DFT results

Crystal, Case, Functional, Remark, Result
H interstitial near the o-Hf₀.₅Zr₀.₅O₂(100)/a-SiO₂ interface, "6.2 Å into orthorhombic Hf₀.₅Zr₀.₅O₂ from interface 2, bonded to 1 O in charge state +1 and to 1 Hf + 1 Zr in charge state -1", HSE, "one site in one model; a metastable level; the H stays a proton, with its electrons on the stack's own atoms; its depth differs with its charge; this method missed its lab check", "Fermi energy, from the orthorhombic Hf₀.₅Zr₀.₅O₂ VBM, at which charge states +1 and 0 are equally stable 5.30 eV; depth of the (+1/0) trap level below the conduction band edge of orthorhombic Hf₀.₅Zr₀.₅O₂ 0.27 eV; ε(+1/0) − E_VBM, a-SiO₂ 5.66 eV; thermodynamic transition level (+1/0), energy below the conduction band minimum of amorphous SiO₂ 1.81 eV"
H interstitial near the o-Hf₀.₅Zr₀.₅O₂(100)/a-Al₂O₃ interface, "site in a-Al₂O₃ at 2.1 Å from interface no. 2, bound to 1 O in the +1 state and to 1 Al in the -1 state", HSE, one site in one model; this method missed its lab check, "Fermi energy, from the orthorhombic Hf₀.₅Zr₀.₅O₂ VBM, at which charge states +1 and -1 are equally stable 3.95 eV; depth of the (+1/-1) trap level below the conduction band edge of orthorhombic Hf₀.₅Zr₀.₅O₂ 1.62 eV; ε(+1/-1) − E_VBM, a-Al₂O₃ 3.55 eV; thermodynamic transition level (+1/-1), energy below the conduction band minimum of amorphous Al₂O₃ 1.89 eV"